crystal  case  theory  remark  mixing enthalpy ΔH_mix with respect to W₂SeTe₃ and Mo₂SeTe₃ in the same 2D structure [meV per atom]
Mo₃WSe₂Te₆  nanosheet  HSE  doubtful: it includes the strain energy of another functional's geometry  0.031